Simulation summary

isolated slab of 3 cation layers cleaved from bulk brookite TiO2 parallel to (210), indexed on a 9.2 × 5.4 × 5.1 Å cell, bare / r2SCAN+rVV10 (remark: not checked against measurements; these methods wrongly put other TiO2 phases below rutile) / excess energy over the rutile-type (P42/mnm) bulk crystal: 391.2 meV per cation / ΔE_bulk of the parent crystal vs. rutile (P42/mnm): -15.8 meV per cation